Computed values

Formula  Space group  System  Method  Theoretical band gap [eV]
B5N2P3  Imm2  +2% biaxial strain in the (010) plane  DFT (PBE)  0.75